First-principles data

| Formula | Space group | Method | Remark | Result |
|---|---|---|---|---|
| Ga2Pt9Sb | P4/mmm | r2SCAN | metallic, and in good metals electrons carry most of the heat | bulk over shear modulus 3.49; longitudinal sound speed 4.19 km/s; transverse sound speed 1.91 km/s; mean sound speed 2.15 km/s; Debye temperature 257 K; minimum lattice thermal conductivity 0.72 W/(m K) |
| Cs2USeBr5 | I4mm | r2SCAN+U | - | electron density of states mass 10 m_e; effective density of conduction states at 300 K 8.3e+20 per cm³; distance to the next conduction band of its spin 0.00 eV; hole mass 3.0 m_e; hole density of states mass 4.2 m_e; effective density of valence states at 300 K 2.2e+20 per cm³ |
| IrNi2Hf3 | Cmmm | r2SCAN | - | nearest neighbours (Hf–Ni) 2.63 Å; nearest neighbours (Hf–Ir) 2.75 Å |
| TaRhCa2O6 | P21/c | HSE06 | - | computed band gap 3.0 eV |
| PtPdCuS4 | Imma | r2SCAN | - | states at the Fermi level per eV per atom of its element (Cu 3d) 0.11; states at the Fermi level per eV per atom of its element (Pd 4d) 0.47; states at the Fermi level per eV per atom of its element (Pt 5d) 0.080; states at the Fermi level per eV per atom of its element (S 3p) 0.22 |
| Sr3V(BO3)3 | R-3 | r2SCAN+U | - | electron mass (along c) 3.7 m_e |
| CuC10N2H8Br4 | P-1 | r2SCAN+rVV10 | - | electrons per atom (filled shells, C 2p) 2.7; band centre from the valence band top (filled shells, C 2p) -5.72 eV; electrons per atom (filled shells, Br 4p) 5.3; band centre from the valence band top (filled shells, Br 4p) -2.15 eV |
| PdYF6 | P-1 | r2SCAN | - | energy above hull 108 meV/atom; cohesive energy 4.56 eV/atom; density 4.33 g/cm³ |
| Al3Sc4Ge | Pmm2 | r2SCAN | - | electrons per atom (filled shells, Sc 3d) 1.8; band centre from the Fermi level (filled shells, Sc 3d) -1.30 eV; electrons per atom (filled shells, Al 3p) 2.5; band centre from the Fermi level (filled shells, Al 3p) -2.15 eV; electrons per atom (filled shells, Ge 4s) 1.3; band centre from the Fermi level (filled shells, Ge 4s) -8.82 eV |
| Sn7Cu2La3 | Cmmm | r2SCAN | - | absorption of a small sphere in water (400 to 700 nm) 14 μm²/μm³; absorption of a small sphere in water (700 to 1350 nm) 4.1 μm²/μm³ |
| SnPdS4 | P2/m | r2SCAN + SOC | - | valence spin splitting 0.00 meV; valence spin splitting coefficient α 0.00 eV Å; conduction spin splitting 0.00 meV; conduction spin splitting coefficient α 0.00 eV Å |
| WMnYNaO6 | P21 | r2SCAN+U | - | mean spins with what they induce (Mn) 5 μB |
| AlCoMgLa2 | P4/mmm | r2SCAN | - | bulk modulus 51 GPa |
| PdPt3Ga2 | Pmc21 | r2SCAN | - | states at the Fermi level 0.41 per eV per atom |
| Mn2BaO3 | Immm | r2SCAN+U | - | mean Bader basin volume (Ba) 22.3 Å³; mean Bader basin volume (Mn) 10.8 Å³; mean Bader basin volume (O) 13.8 Å³ |
| Ag4La3Si4 | Immm | r2SCAN | metallic, and in good metals electrons carry most of the heat | bulk over shear modulus 1.89; longitudinal sound speed 4.68 km/s; transverse sound speed 2.60 km/s; mean sound speed 2.90 km/s; Debye temperature 311 K; minimum lattice thermal conductivity 0.71 W/(m K) |
| Bi3AlSe6 | Cmc21 | r2SCAN+rVV10 | - | electron density of states mass 0.60 m_e; effective density of conduction states at 300 K 1.2e+19 per cm³; distance to the next conduction band 0.00 eV; hole mass 0.90 m_e; hole density of states mass 1.2 m_e; effective density of valence states at 300 K 3.5e+19 per cm³ |
| Cr2As | P4/nmm | r2SCAN | - | unscreened plasma energy of free electrons 2.90 eV; lowest plasmon 18.26 eV; sunlight absorbed by an opaque piece 51 %; daylight through a 10 nm film 31 %; mean interband ε2 from 800 to 2500 nm 28 |
| Sm5As2O10Cl | C2/m | r2SCAN | - | mean electron effective mass 0.88 electron masses |
| CrMn2Si6 | C222 | r2SCAN | - | nearest neighbours (Mn–Si) 2.42 Å; nearest neighbours (Si–Si) 2.46 Å; nearest neighbours (Cr–Si) 2.48 Å |
| BaNa2OTe | P4/mmm | r2SCAN+rVV10 | - | energy above hull 50 meV/atom; cohesive energy 3.71 eV/atom; density 4.39 g/cm³; formation energy with spin-orbit coupling -1.742 eV/atom |
| CuAgRb2Cl4 | Fddd | r2SCAN+rVV10 | - | formation energy -1.4 eV per atom |
| CoCaSrF7 | Pnma | HSE06 | - | computed least direct gap 4.34 eV |
| Al8Ni4Sr | I4/mmm | r2SCAN | - | absorption of a small sphere in water (400 to 700 nm) 12 μm²/μm³; absorption of a small sphere in water (700 to 1350 nm) 5.7 μm²/μm³ |